DFT results

Crystal	Space group	Method	Wavelength of the reflectance dip [nm]	Reflectance at the dip minimum [%]
Al8 Eu1 Mn4	I4/mmm, no. 139	r2SCAN	510	47
Al1 Cu3 La2 Zn4	P-4m2, no. 115	r2SCAN	580	54
CaSc2Rh3	P4/mmm	r2SCAN	420	27
Al1 Nb3 Ta2	Cmmm, no. 65	r2SCAN	410	44
Cu1 In2 Te4	C2/m, no. 12	r²SCAN+rVV10	740	33
Al7 La1	Fm-3m, no. 225	r2SCAN	650	70
In4 Ni1 Sc5	P4/mmm, no. 123	r2SCAN	650	44
Ac4 B4 Br5	C2/m, no. 12	r²SCAN+rVV10	640	22
Na1 Ni4 P3	P4/mmm, no. 123	r2SCAN	510	34
Ba2ScPd4Sb3	P-4m2	r2SCAN	430	31
Ir1 Te4 Y5	I4/mmm, no. 139	r²SCAN+rVV10	680	20
Mg1 Sm1 Tl1	P-62m, no. 189	r2SCAN	390	49